With r2SCAN, we obtain for rubidium protactinium fluoride (RbPaF6) (Cmme) (pressurized to 2.5 GPa) (remark: doubtful) a hole mass (harmonic mean over directions) of 4.137 m_e.
Calculations on cadmium chromium vanadium oxide (CdCr2VO6) (R3) (R3 atomic arrangement with 12% mixed pairs) with r2SCAN yield a net moment of 0.70 μB/atom.
With MACE-MPA-0 (machine-learned potential), we obtain for Ni2AuIn (P4/mmm) (+0.75% biaxial strain in the (100) plane) a volume of 15.0 Å³/atom.
Calculations on calcium metavanadate (C2/m) (uniaxial ε_[010] = -1.5%, ε⊥ = 0) with LDA yield a calculated band gap of 2.74 eV.